MS-PBEl gives trigonal Pt₇Pd₂ in P-31m a DOS within ~0.2 eV of EF of 1.809 states/eV per atom. PBEsol predicts that tetragonal CuAu₅Sn₄(1 1 0) in I4 (5.9 Å thick layer) (remark: doubtful) has a DOS within ~0.2 eV of EF of 0.378 states/eV per atom. HSE06 gives a (110) film of V5Cr3 (about 8 Å thick, with Mo for the outermost Cr) (remark: doubtful) a DOS within ~0.2 eV of EF of 0.510 states/eV per atom. HSE06 predicts that rock-salt ThC(0 0 1) (13.2 Å thick layer) has a DOS within ~0.2 eV of EF of 0.184 states/eV per atom. HISS predicts that a (001)-oriented slab of Ti₃Ni (about 8 Å thick, with iron in place of the outermost nickel) has a DOS within ~0.2 eV of EF of 0.736 states/eV per atom. PBEsol gives YB6 in Pm-3m a DOS within ~0.2 eV of EF of 0.123 states/eV per atom. HSE06 gives the (001) surface of Pt5NiCu6 in Immm (17.1 Å film) (remark: doubtful: a missing or small moment may come from starting with too little spin, or none) a DOS within ~0.2 eV of EF of 0.470 states/eV per atom. HSE06 gives MnN in I4/m a DOS within ~0.2 eV of EF of 0.169 states/eV per atom. PBEsol predicts that tetragonal YOs₂Si₂(1 0 0) in I4/mmm (4.1 Å thick layer) has a DOS within ~0.2 eV of EF of 0.988 states/eV per atom. r2SCAN+D3(BJ) predicts that monoclinic ordered MoSe₀.₅Te₁.₅ in Pm has a DOS within ~0.2 eV of EF of 0.245 states/eV per atom. BEEF-vdW predicts that CoPdSi in P4/nmm has a DOS within ~0.2 eV of EF of 0.743 states/eV per atom. r2SCAN gives hexagonal WMo₂Ru₃(11-20) in P-6m2 (8.2 Å thick layer) a DOS within ~0.2 eV of EF of 0.863 states/eV per atom.